First-principles data

According to PBEsol, a neutral V_Zn center (next to 1 Pt and 2 Zn) in Y2PtZn3 (Pmm2) (24 atoms per supercell, pure elements as reference) has a formation energy of 1.57 eV.